Relaxed structures from a DFT study of interstitial Be at the Sb core of the 30° Shockley partial in GaSb (F-43m)

They can include metastable forms and reference structures, such as a clean host or a free molecule. Learned potentials proposed many of the starting structures, and made any amorphous part.

The defect in the dipole's cell (BeGa288Sb288, charge +2), relaxed in r2SCAN:
577
Lattice="23.1983 -21.2788 1.0439 21.9976 21.2788 -0.9209 0 0 17.3492" pbc="T T T"
Sb 13.515 10.177 -0.39
Ga 16.039 11.05 -0.252
Ga 31.078 11.08 -0.31
Sb 18.596 6.633 -0.199
Sb 26.131 6.629 -0.167
Ga 21.108 7.508 -0.166
Ga 28.627 7.511 -0.221
Sb 21.083 10.168 -0.182
Sb 28.594 10.166 -0.229
Ga 23.591 11.048 -0.177
Sb 16.068 13.715 -0.221
Ga 18.59 14.593 -0.151
Ga 26.1 14.595 -0.169
Sb 23.71 3.088 -0.079
Ga 18.661 3.975 -0.125
Ga 26.204 3.975 -0.105
Sb 23.598 13.709 -0.139
Sb 18.658 17.253 -0.058
Sb 26.137 17.255 -0.09
Ga 23.837 0.434 0.049
Ga 21.178 18.153 -0.036
Sb 13.878 -0.479 0.123
Ga 16.377 0.446 0.111
Ga 14.03 -3.143 0.288
Ga 29.071 -3.097 0.266
Sb 31.695 -7.504 0.433
Sb 34.228 -3.881 0.435
Ga 11.581 -6.742 0.546
Ga 34.212 -6.568 0.535
Sb 11.566 -4.089 0.484
Sb 9.07 -7.56 0.644
Ga 6.634 -3.124 0.761
Ga 36.772 -3.042 0.929
Sb 6.748 -0.454 0.927
Ga 4.291 0.47 1.048
Be 10.956 -1.005 1.128
Sb 44.59 -0.458 1.18
Ga 42.115 0.447 1.252
Sb 4.572 3.121 1.303
Sb 36.936 -0.398 1.418
Ga 7.118 4 1.363
Sb 7.18 6.659 1.472
Ga 37.318 4.053 1.625
Sb 37.358 6.691 1.664
Ga 9.717 7.5 1.684
Sb 12.329 3.049 1.823
Sb 34.834 3.215 1.831
Ga 32.363 7.566 1.801
Sb 32.342 10.206 1.827
Ga 12.255 11.095 1.751
Sb 14.8 6.626 1.865
Sb 29.888 6.636 1.937
Sb 17.306 10.172 1.931
Ga 27.343 11.046 1.949
Ga 14.854 3.963 1.955
Ga 29.951 3.98 2.007
Sb 22.373 6.629 2.011
Ga 17.32 7.51 1.955
Ga 24.875 7.508 2.002
Sb 24.843 10.165 1.989
Ga 19.821 11.05 1.983
Sb 19.839 13.712 2.022
Sb 27.337 13.701 1.986
Ga 22.348 14.597 2.037
Sb 32.523 -0.439 2.132
Sb 19.942 3.093 2.065
Sb 27.465 3.09 2.066
Ga 22.444 3.973 2.077
Sb 22.404 17.257 2.128
Ga 24.91 18.159 2.102
Sb 25.134 -0.452 2.21
Ga 20.108 0.443 2.23
Ga 27.628 0.435 2.169
Ga 22.765 -17.265 2.346
Sb 17.624 -0.454 2.284
Ga 12.66 0.461 2.348
Sb 20.263 -18.167 2.386
Sb 22.837 -14.609 2.434
Ga 25.347 -13.722 2.441
Ga 22.836 -6.641 2.442
Sb 22.774 -3.985 2.369
Ga 17.755 -3.109 2.39
Ga 25.278 -3.106 2.375
Ga 17.851 -13.71 2.499
Sb 17.858 -11.059 2.524
Sb 25.373 -11.063 2.475
Ga 20.357 -10.177 2.476
Ga 27.888 -10.185 2.52
Sb 20.335 -7.522 2.457
Sb 27.881 -7.526 2.494
Ga 15.321 -6.663 2.53
Sb 15.268 -4.006 2.469
Sb 30.356 -3.98 2.478
Ga 32.865 -3.056 2.532
Ga 30.397 -6.641 2.576
Sb 32.942 -11.098 2.682
Ga 12.852 -10.224 2.651
Sb 12.842 -7.581 2.688
Sb 35.477 -7.504 2.739
Ga 10.328 -3.218 2.717
Ga 34.81 0.703 2.67
Ga 7.833 -6.696 2.838
Sb 7.835 -4.047 2.9
Ga 38.008 -6.658 2.98
Sb 38.064 -3.995 3.073
Ga 8.015 0.477 3.082
Ga 40.61 -3.13 3.161
Sb 3.058 -0.45 3.204
Ga 0.581 0.457 3.274
Sb 10.393 -0.617 3.437
Sb 40.887 -0.475 3.405
Ga 38.417 0.39 3.519
Sb 8.392 3.093 3.537
Sb 38.54 3.08 3.739
Ga 36.115 7.558 3.85
Ga 10.97 3.884 3.921
Sb 10.986 6.574 3.89
Sb 13.513 10.177 3.949
Ga 33.63 4.17 3.99
Sb 33.592 6.777 3.983
Ga 13.507 7.497 4.005
Ga 31.092 11.05 4.023
Sb 18.598 6.633 4.138
Ga 28.634 7.515 4.111
Sb 28.596 10.166 4.106
Ga 16.035 11.056 4.087
Sb 16.057 13.725 4.12
Sb 16.159 3.083 4.161
Sb 31.211 3.09 4.16
Ga 18.668 3.977 4.214
Ga 26.206 3.969 4.23
Sb 26.139 6.626 4.168
Ga 21.108 7.51 4.172
Sb 21.084 10.168 4.154
Ga 23.59 11.05 4.16
Sb 23.599 13.71 4.196
Ga 18.58 14.595 4.193
Ga 26.101 14.597 4.169
Sb 26.146 17.258 4.246
Ga 31.282 0.408 4.31
Sb 23.713 3.088 4.255
Sb 18.638 17.256 4.293
Ga 21.156 18.154 4.308
Sb 28.811 -0.455 4.391
Sb 21.396 -0.448 4.393
Ga 16.376 0.442 4.445
Ga 23.883 0.435 4.371
Sb 23.997 -18.159 4.511
Ga 26.518 -17.257 4.52
Ga 21.514 -3.103 4.527
Sb 13.9 -0.476 4.539
Ga 19.02 -17.273 4.57
Sb 26.596 -14.6 4.614
Ga 21.586 -13.724 4.61
Sb 21.605 -11.066 4.642
Ga 24.111 -10.182 4.64
Sb 24.094 -7.525 4.62
Ga 19.082 -6.647 4.628
Ga 26.605 -6.649 4.647
Sb 19.022 -3.993 4.557
Sb 26.548 -3.993 4.567
Ga 14.021 -3.137 4.644
Ga 29.056 -3.101 4.61
Sb 19.087 -14.615 4.65
Ga 29.12 -13.722 4.678
Sb 29.158 -11.058 4.703
Ga 16.608 -10.185 4.701
Sb 16.588 -7.534 4.687
Sb 14.121 -11.087 4.793
Ga 31.684 -10.179 4.824
Sb 31.699 -7.502 4.769
Sb 34.247 -3.883 4.769
Ga 11.583 -6.731 4.877
Ga 34.219 -6.569 4.869
Sb 11.568 -4.089 4.871
Sb 9.081 -7.583 4.981
Ga 6.645 -3.112 5.111
Ga 36.814 -3.084 5.246
Ga 34.895 0.697 5.183
Sb 6.785 -0.442 5.259
Ga 4.318 0.471 5.38
Sb 44.514 -0.455 5.549
Ga 42.032 0.448 5.638
Sb 4.572 3.124 5.64
Sb 37.179 -0.467 5.702
Ga 7.118 3.998 5.703
Sb 7.181 6.657 5.81
Ga 37.345 4.056 5.919
Sb 37.368 6.691 5.997
Ga 9.717 7.501 6.02
Sb 34.874 3.195 6.081
Ga 12.253 11.097 6.089
Sb 12.317 3.02 6.168
Sb 14.796 6.614 6.2
Ga 32.356 7.57 6.187
Sb 32.342 10.205 6.187
Ga 14.843 3.946 6.287
Ga 29.942 3.982 6.307
Sb 22.376 6.629 6.346
Sb 29.881 6.637 6.276
Ga 17.316 7.503 6.29
Ga 24.877 7.505 6.335
Sb 17.304 10.166 6.264
Sb 24.84 10.16 6.324
Ga 19.82 11.044 6.319
Ga 27.339 11.034 6.286
Sb 27.326 13.686 6.323
Sb 32.745 -0.383 6.416
Sb 19.952 3.094 6.401
Sb 27.458 3.088 6.407
Ga 22.451 3.974 6.413
Sb 19.839 13.704 6.355
Ga 22.347 14.593 6.371
Ga 24.904 18.157 6.431
Sb 22.401 17.252 6.458
Sb 17.685 -0.457 6.583
Sb 25.102 -0.456 6.576
Ga 20.155 0.445 6.55
Ga 27.58 0.433 6.55
Sb 20.246 -18.165 6.73
Ga 22.751 -17.262 6.689
Sb 22.772 -3.988 6.711
Ga 17.773 -3.112 6.722
Ga 25.274 -3.108 6.716
Ga 12.59 0.411 6.715
Sb 22.829 -14.606 6.775
Ga 17.858 -13.708 6.831
Ga 25.34 -13.714 6.782
Sb 25.372 -11.056 6.813
Ga 20.358 -10.178 6.816
Sb 20.334 -7.524 6.801
Sb 27.889 -7.514 6.831
Ga 22.835 -6.643 6.783
Sb 15.293 -4.019 6.797
Sb 30.378 -3.957 6.81
Sb 17.86 -11.058 6.863
Ga 27.89 -10.176 6.86
Ga 15.334 -6.674 6.863
Ga 30.409 -6.623 6.909
Ga 32.894 -3.018 6.854
Sb 32.941 -11.098 7.019
Ga 12.863 -10.258 6.978
Sb 12.865 -7.626 6.988
Sb 35.471 -7.502 7.08
Ga 10.319 -3.275 7.097
Ga 7.82 -6.719 7.164
Sb 7.82 -4.078 7.245
Ga 37.999 -6.654 7.331
Sb 38.043 -3.989 7.44
Ga 40.583 -3.116 7.512
Sb 3.053 -0.452 7.515
Ga 7.931 0.478 7.491
Ga 0.591 0.463 7.585
Sb 10.296 -0.675 7.687
Sb 40.765 -0.452 7.801
Sb 8.389 3.09 7.881
Ga 38.275 0.482 7.955
Sb 38.507 3.142 8.094
Sb 10.982 6.579 8.226
Ga 36.118 7.543 8.191
Ga 10.974 3.892 8.255
Ga 33.644 4.004 8.304
Sb 33.627 6.66 8.31
Ga 13.506 7.499 8.338
Sb 13.514 10.177 8.283
Sb 28.592 10.157 8.444
Ga 16.038 11.05 8.422
Ga 31.076 11.065 8.36
Sb 16.171 3.087 8.491
Sb 31.177 3.117 8.488
Ga 18.674 3.983 8.546
Sb 18.603 6.638 8.473
Sb 26.13 6.626 8.508
Ga 21.113 7.512 8.507
Ga 28.626 7.504 8.452
Sb 21.083 10.169 8.492
Ga 23.589 11.047 8.497
Sb 16.066 13.715 8.453
Sb 23.591 13.706 8.534
Ga 18.587 14.592 8.524
Ga 26.091 14.59 8.502
Ga 31.405 0.474 8.559
Sb 23.712 3.087 8.596
Ga 26.205 3.972 8.57
Sb 26.12 17.248 8.581
Sb 18.652 17.253 8.618
Ga 21.169 18.153 8.641
Sb 28.911 -0.446 8.693
Ga 23.849 0.434 8.731
Ga 16.468 0.45 8.735
Sb 23.999 -18.156 8.845
Sb 14.025 -0.485 8.79
Sb 21.366 -0.45 8.753
Ga 19.013 -17.268 8.917
Ga 26.518 -17.252 8.855
Sb 26.596 -14.597 8.949
Sb 19.018 -3.993 8.901
Sb 26.557 -3.983 8.904
Ga 21.51 -3.104 8.87
Ga 29.069 -3.097 8.942
Sb 19.08 -14.61 8.993
Ga 21.582 -13.722 8.952
Ga 29.122 -13.725 9.016
Sb 21.606 -11.063 8.983
Sb 29.157 -11.06 9.041
Ga 16.602 -10.195 9.043
Ga 24.112 -10.179 8.98
Sb 16.582 -7.542 9.031
Sb 24.1 -7.52 8.959
Ga 19.075 -6.649 8.97
Ga 26.611 -6.642 8.985
Ga 14.041 -3.148 8.965
Sb 14.111 -11.093 9.143
Sb 31.693 -7.501 9.108
Sb 34.228 -3.88 9.11
Ga 31.682 -10.178 9.16
Ga 11.613 -6.834 9.177
Ga 34.211 -6.566 9.21
Sb 11.63 -4.22 9.152
Sb 9.079 -7.581 9.309
Ga 6.609 -3.127 9.434
Ga 36.772 -3.041 9.604
Sb 6.651 -0.45 9.606
Ga 4.213 0.486 9.726
Sb 44.569 -0.458 9.871
Ga 42.1 0.448 9.936
Sb 4.563 3.127 9.978
Ga 7.121 3.99 10.044
Sb 36.938 -0.397 10.094
Sb 7.179 6.652 10.151
Ga 37.318 4.053 10.307
Sb 37.357 6.691 10.353
Ga 9.715 7.503 10.357
Ga 12.255 11.095 10.425
Sb 12.359 3.047 10.486
Sb 34.834 3.216 10.508
Sb 14.81 6.636 10.532
Ga 32.362 7.562 10.476
Sb 32.342 10.201 10.5
Sb 10.363 -0.678 10.635
Ga 14.866 3.976 10.616
Sb 29.887 6.634 10.612
Ga 17.327 7.516 10.626
Sb 17.309 10.176 10.604
Ga 27.34 11.038 10.62
Sb 19.944 3.094 10.739
Sb 27.464 3.089 10.743
Ga 29.95 3.978 10.683
Sb 22.373 6.628 10.686
Ga 24.874 7.505 10.677
Sb 24.841 10.161 10.662
Ga 19.823 11.052 10.658
Sb 19.838 13.713 10.697
Sb 27.331 13.691 10.652
Ga 22.347 14.597 10.712
Sb 32.524 -0.439 10.808
Ga 27.625 0.434 10.85
Ga 22.445 3.973 10.751
Sb 22.399 17.256 10.803
Ga 24.903 18.156 10.774
Sb 25.131 -0.451 10.898
Ga 12.731 0.437 10.886
Ga 20.114 0.444 10.912
Ga 22.757 -17.262 11.025
Sb 22.775 -3.984 11.05
Sb 17.635 -0.452 10.952
Sb 20.257 -18.166 11.063
Sb 22.833 -14.607 11.112
Ga 25.342 -13.718 11.121
Sb 20.334 -7.522 11.14
Ga 22.836 -6.641 11.121
Sb 15.284 -4.016 11.137
Ga 17.764 -3.107 11.063
Ga 25.279 -3.105 11.053
Ga 17.851 -13.71 11.177
Sb 17.857 -11.059 11.205
Sb 25.371 -11.061 11.152
Ga 20.356 -10.177 11.156
Ga 27.886 -10.182 11.198
Sb 27.88 -7.523 11.171
Ga 15.323 -6.67 11.204
Sb 30.355 -3.98 11.154
Ga 10.334 -3.265 11.246
Ga 32.864 -3.056 11.207
Ga 12.857 -10.239 11.333
Ga 30.396 -6.64 11.251
Ga 34.811 0.704 11.346
Sb 32.941 -11.096 11.355
Sb 12.848 -7.602 11.357
Sb 35.476 -7.504 11.413
Ga 7.826 -6.712 11.494
Sb 7.84 -4.069 11.548
Ga 38.007 -6.658 11.655
Sb 38.064 -3.995 11.749
Ga 8.116 0.448 11.663
Ga 40.609 -3.131 11.839
Sb 3.043 -0.455 11.893
Ga 0.571 0.458 11.963
Sb 40.883 -0.476 12.091
Ga 38.415 0.388 12.201
Sb 8.432 3.067 12.196
Sb 38.539 3.078 12.419
Ga 36.11 7.571 12.537
Ga 10.997 3.896 12.573
Sb 10.993 6.582 12.556
Sb 13.516 10.181 12.622
Ga 33.63 4.172 12.667
Sb 33.591 6.78 12.66
Ga 13.514 7.502 12.674
Ga 31.092 11.053 12.694
Sb 16.154 3.092 12.828
Sb 31.212 3.092 12.836
Sb 18.598 6.633 12.812
Sb 26.138 6.626 12.843
Ga 21.108 7.51 12.846
Ga 28.633 7.517 12.786
Sb 21.085 10.169 12.829
Sb 28.596 10.168 12.779
Ga 16.038 11.059 12.761
Ga 23.591 11.05 12.834
Sb 16.06 13.727 12.796
Ga 26.106 14.597 12.837
Sb 23.71 3.089 12.932
Ga 18.665 3.977 12.886
Ga 26.204 3.969 12.906
Sb 23.602 13.71 12.869
Ga 18.582 14.596 12.869
Sb 26.152 17.257 12.911
Ga 31.283 0.409 12.987
Sb 18.642 17.256 12.97
Ga 21.161 18.153 12.987
Sb 13.844 -0.479 13.131
Sb 28.813 -0.455 13.069
Sb 21.375 -0.447 13.087
Ga 16.326 0.447 13.081
Ga 23.868 0.436 13.058
Sb 23.996 -18.158 13.186
Ga 19.018 -17.273 13.249
Ga 26.518 -17.257 13.198
Sb 19.017 -3.987 13.238
Sb 26.548 -3.992 13.245
Ga 21.511 -3.101 13.207
Sb 19.087 -14.615 13.329
Sb 26.596 -14.601 13.291
Ga 21.585 -13.724 13.289
Sb 21.605 -11.066 13.321
Ga 24.11 -10.181 13.318
Sb 24.095 -7.524 13.298
Ga 19.076 -6.642 13.308
Ga 26.605 -6.648 13.324
Ga 14.015 -3.131 13.289
Ga 29.056 -3.1 13.286
Ga 29.122 -13.723 13.354
Sb 29.159 -11.059 13.378
Ga 16.604 -10.18 13.382
Sb 16.581 -7.53 13.369
Sb 31.7 -7.503 13.444
Sb 34.246 -3.884 13.444
Sb 14.113 -11.069 13.49
Ga 31.684 -10.18 13.499
Ga 11.561 -6.683 13.502
Ga 34.22 -6.57 13.544
Sb 11.541 -4.029 13.459
Sb 9.075 -7.578 13.643
Ga 6.659 -3.132 13.758
Ga 36.813 -3.086 13.922
Sb 6.902 -0.467 13.877
Ga 34.894 0.698 13.859
Ga 4.409 0.457 14.009
Sb 44.519 -0.457 14.238
Ga 42.036 0.447 14.321
Sb 4.593 3.114 14.303
Sb 37.175 -0.47 14.381
Ga 7.139 3.979 14.361
Sb 7.191 6.644 14.476
Ga 37.343 4.058 14.596
Sb 37.367 6.694 14.675
Ga 9.723 7.498 14.691
Sb 12.327 3.049 14.828
Sb 34.874 3.196 14.757
Ga 12.255 11.095 14.764
Sb 14.801 6.626 14.874
Ga 32.356 7.581 14.863
Sb 17.308 10.171 14.939
Sb 32.338 10.22 14.864
Ga 14.849 3.963 14.957
Ga 29.942 3.988 14.983
Sb 22.372 6.626 15.022
Sb 29.882 6.644 14.952
Ga 17.321 7.51 14.964
Ga 24.874 7.503 15.01
Sb 24.839 10.159 14.999
Ga 19.824 11.048 14.994
Ga 27.338 11.035 14.96
Sb 19.846 13.708 15.031
Sb 27.327 13.687 14.996
Ga 22.356 14.597 15.046
Sb 32.746 -0.383 15.091
Sb 19.94 3.093 15.077
Sb 27.459 3.091 15.082
Ga 22.443 3.97 15.09
Sb 22.418 17.257 15.132
Ga 24.926 18.161 15.102
Ga 20.088 0.441 15.232
Ga 27.58 0.436 15.226
Sb 25.101 -0.455 15.252
Sb 17.591 -0.448 15.268
Ga 12.584 0.435 15.272
Sb 20.249 -18.166 15.406
Ga 22.755 -17.264 15.366
Sb 22.77 -3.986 15.389
Ga 17.752 -3.101 15.394
Ga 25.272 -3.107 15.392
Sb 22.832 -14.608 15.451
Ga 17.858 -13.705 15.508
Ga 25.342 -13.716 15.459
Sb 17.859 -11.056 15.54
Sb 25.375 -11.058 15.489
Ga 20.357 -10.176 15.493
Ga 27.891 -10.176 15.534
Sb 20.332 -7.522 15.477
Sb 27.891 -7.514 15.506
Ga 15.314 -6.66 15.539
Ga 22.833 -6.642 15.459
Sb 15.27 -4.005 15.46
Sb 30.38 -3.959 15.485
Ga 32.894 -3.019 15.529
Ga 30.411 -6.625 15.584
Sb 32.944 -11.101 15.693
Ga 12.841 -10.189 15.66
Sb 12.817 -7.536 15.668
Ga 10.297 -3.254 15.671
Sb 35.472 -7.504 15.755
Ga 7.82 -6.72 15.833
Sb 7.817 -4.081 15.908
Ga 38 -6.655 16.006
Sb 38.045 -3.99 16.115
Ga 8.008 0.466 16.14
Ga 40.585 -3.118 16.188
Sb 10.368 -0.677 16.194
Sb 3.129 -0.449 16.169
Ga 0.647 0.456 16.25
Sb 40.763 -0.454 16.477
Ga 38.275 0.48 16.63
Sb 8.393 3.085 16.552
Sb 38.51 3.139 16.766
Ga 10.968 3.889 16.918
Sb 10.985 6.577 16.902
Ga 36.112 7.56 16.859
Ga 33.644 4.009 16.978
Sb 33.626 6.665 16.984
Ga 13.508 7.498 17.015
Ga 31.408 0.476 17.232
Sb 16.149 3.086 17.171
Sb 31.178 3.119 17.161
Sb 21.348 -0.449 17.416
Sb 28.914 -0.446 17.365
Sb 24.013 -18.16 17.516
Ga 26.533 -17.264 17.523
Ga 21.5 -3.103 17.542
Ga 19.015 -17.269 17.591
Sb 26.604 -14.606 17.62
Ga 21.584 -13.723 17.626
Sb 24.102 -7.521 17.632
Ga 19.067 -6.644 17.641
Sb 19.004 -3.988 17.571
Sb 26.559 -3.984 17.577
Sb 19.083 -14.611 17.666
Ga 29.128 -13.73 17.68
Sb 21.608 -11.065 17.656
Sb 29.16 -11.064 17.711
Ga 16.597 -10.186 17.716
Ga 24.114 -10.179 17.653
Sb 16.571 -7.532 17.702
Ga 26.613 -6.642 17.658
Sb 14.101 -11.069 17.807
Ga 31.684 -10.182 17.834
